Computed values

| formula | functional | valence band offset E_v(RbF) − E_v(HfO2) [eV] | conduction band offset E_c(RbF) − E_c(HfO2) [eV] |
|---|---|---|---|
| film of RbF (100) on t-HfO2 (100), coincidence cell 2 | r2SCAN+rVV10 with HSE06 band edges | -2.81 | -1.38 |